First-principles data

At the r²SCAN level, the gadolinium oxychloride(100) surface [P4/nmm] (3.9-Å-thick slab) shows a largest single-site spin moment (m$_{max}$) of 6.894 μ_B. According to mTASK, a neutral Ga vacancy (VGa) (site 1 of 8) in ordered GaSe$_{0.375}$S$_{0.625}$ [P1] (simulation box of 32 atoms) has a largest single-site spin moment (m$_{max}$) of 0.105 μ_B. According to HISS, the (100) facet of KH₂NiPO₅ [Pmn2₁] (slab thickness = 8.3 Å) has a largest single-site spin moment (m$_{max}$) of 1.785 μ_B. According to B1WC, a neutral Sc interstitial in Sc7NiI12 [R-3] (40-atom cell) has a largest single-site spin moment (m$_{max}$) of 0.602 μ_B. According to HSE, the (110) surface of Cs2NaFeCl6 double perovskite [Fm-3m] (10.9 Å film) has a largest single-site spin moment (m$_{max}$) of 4.194 μ_B. According to r2SCAN-L, GdSF [P4/nmm] has a largest single-site spin moment (m$_{max}$) of 6.749 μ_B. At the r²SCAN level, the (11-20) surface plane of lithium radium iron fluoride LiRaFeF$_{6}$ [P312] (10.6-Å-thick slab) shows a largest single-site spin moment (m$_{max}$) of 4.163 μ_B. At the r²SCAN level, the cesium sodium iron bromide Cs$_{2}$NaFeBr$_{6}$ [I4/mmm] (remark: not the ground state) shows a largest single-site spin moment (m$_{max}$) of 4.009 μ_B.